Q: What does r²SCAN+rVV10//rev-vdW-DF2 give for the (110) face of Rh₂Si [Pnma] (outer planes as cut: Rh/Rh/Si/Si at depths of 0.0/0.4/0.6/0.8 Å, axes: 5.5 × 3.9 × 7.4 Å) (remark: not checked against measurements)?
A: The vacuum work function is 4.69 eV.

Q: What does DFT-PBEsol give for Ru(0001) with 25% of its top-layer atoms replaced by In (remark: the added element's arrangement is assumed)?
A: The vacuum work function is 4.70 eV.

Q: What does DFT-r2SCAN give for cleavage through a sheet of Sb on Cu sites in the (100) plane of Cu (copper) [Fm3̄m] (antimony sheet concentration 3.92/nm², equivalent to 1 in every 4 primitive planar cells, neutral supercell, split at an interlayer distance of 1.79 Å and then relaxed, Sb on the exposed face)?
A: The vacuum work function (of the face with Sb) is 4.45 eV.

Task: estimate the PBEsol on r²SCAN+rVV10 geometries result for the bare Ir(111) slab.
Answer: vacuum work function 5.64 eV

Q: What does rev-vdW-DF2 give for the (130) surface of ScSi [Cmcm] (outer planes as cut: Si/Si/Sc/Sc at depths of 0.0/1.3/1.7/2.1 Å, axes: 4.0 × 9.9 × 3.7 Å) (remark: not checked against measurements)?
A: The vacuum work function is 5.24 eV.

Q: What does optB88-vdW//rev-vdW-DF2 give for the (210) face of CoSi₂ (cobalt disilicide) [Fm3̄m] (outer planes as cut: Si2/Co/Si2/Co at depths of 0.0/0.6/1.2/1.8 Å) (remark: not checked against measurements)?
A: The vacuum work function is 5.12 eV.
As measured, CoSi2 (Fm-3m) has a work function of 4.4 eV.

Q: What does r²SCAN+rVV10 give for Rh(111) with 25% of its top-layer atoms replaced by Ag (remark: the slab's magnetism may be an artefact; the added element's arrangement is assumed)?
A: The vacuum work function is 5.09 eV.

Q: What does rev-vdW-DF2 give for the (011) face of TiSi (titanium monosilicide) [Pnma] (outer planes as cut: Ti2/Ti2/Si2/Si2 at depths of 0.0/0.7/1.5/2.1 Å, axes: 6.5 × 3.6 × 5.0 Å) (remark: not checked against measurements)?
A: The vacuum work function is 3.94 eV.